Calculated properties

According to ωB97X-D3(BJ), gaseous HfMe3⁺ (singlet, cation of: trimethylhafnium) has a Hirshfeld charge on Hf of 1.13 e and a sum of Hirshfeld atomic charges within each CH3 ligand of -0.05 e.
At the r2SCAN+rVV10//rev-vdW-DF2 level, the surface reaction CH3CH_ads → CH3_ads + CH_ads at the Al-terminated (001) surface of θ-CuAl2 (remark: not checked against measurements) shows a reaction energy at infinite separation of the adsorbed species of -0.02 eV.
At the rev-vdW-DF2 level, SiH3Cl adsorbed on the clean TiN(100) surface (0.86 intact molecules per nm²) (remark: the program warned about an electronic state; at best metastable, as a reacted form is lower in r2SCAN+rVV10) shows a length of the shortest adsorbate-to-surface H-Ti bond of 1.97 Å.
According to harmonic transition-state theory on optB88-vdW//rev-vdW-DF2, *Mo(NH2)F6 → *Mo(HF)(NH)F5 on β-Mo2N(001) (Mo/N termination) (remark: the same calculation in rev-vdW-DF2 missed its lab check on barriers; a bond is so stretched that an adsorbate may be little more than its pieces; only an estimate, as no saddle converged) has a log10(k_−1/s⁻¹), reverse step, T = 300 °C of 7.5.
At the ωB97M-V/SMD//B3LYP-D4 with no outer waters level, the aqueous conversion of [Cu(C2H3O2)(H2O)] (linear, singlet, ligand bound by 1 carboxyl O) to [Cu(C2H3O2)(H2O)2] (T-shaped, singlet, ligand bound by 1 carboxyl O) (balanced by liquid water; ligand, in any protonation state: acetate) (remark: not checked against measurements) shows a ΔG° at 25 °C of 5.5 kJ/mol.
At the ωB97X-D3(BJ) level, gaseous Zn(CF3) (name: (trifluoromethyl)zinc) shows a Zn–C interatomic distance of 2.089 Å.
At the LDA on r2SCAN+rVV10 geometries level, a shorted capacitor of polar (Pca21) HfO2 (001) between W(110) electrodes (8 cation planes thick, bcc W strained to fit the film, abrupt single-domain model, polarization counted from cubic fluorite) (remark: the same calculation in r2SCAN+rVV10 missed its lab check; includes any change in the interface's bonding) shows a switching-induced shift of the electron injection barrier (P away from minus toward the electrode) of -0.25 eV.
According to PBE0-D3(BJ)//ωB97X-D3(BJ), electron-induced dipolar dissociation (DD) of an isolated Be(OH) molecule into Be⁺ and [OH]⁻ (remark: not checked against measurements) has a thermochemical reaction threshold ΔE(0 K) of 12.06 eV.
At the B3LYP-D4/C-PCM with no outer waters level, CoCl6³⁻ (aq) (octahedral, S = 0) (remark: a closed shell was kept, though an open one is lower) shows a Co–Cl bond distance of 2.336 Å.
According to ωB97M-V//ωB97X-D3(BJ), the dissociative (e,2e) reaction of gas-phase PF2Br leading to neutral PF2 and the Br⁺ ion (remark: not checked against measurements) has a thermochemical reaction threshold ΔE(0 K) of 14.66 eV.
According to hybrid DFT (HSE06), a vacancy of Si in Si2N2O (Cmc21) (charge +1, spin 1/2, about C1 symmetry, nucleus: O with 1 Si at 1.64 Å, with the most spin) (remark: the state is in doubt) has a ¹⁷O A-tensor eigenvalue of smallest magnitude of 81.5 MHz, an intermediate-magnitude principal value of the ¹⁷O hyperfine tensor of 84.3 MHz, a principal component of A(¹⁷O) with the largest absolute value of -276 MHz and a core-polarization contribution to the ¹⁷O isotropic hyperfine coupling constant of 101 MHz.
According to DFT (LDA), rutile TiO2 with 1 Mg for Ti and 1 O vacancy in 8 formula units (lowest arrangement found, (001) film at 0% biaxial strain, space group Cm, the ideal rutile cell's axes a ≤ b) (remark: not checked against measurements) has a lattice parameter a of 4.565 Å, a lattice parameter b of 4.565 Å, a c-axis lattice constant of 2.952 Å, a volume per f.u. of 30.76 Å3 and a greatest deviation of any interaxial angle from 90° of 1.5 °.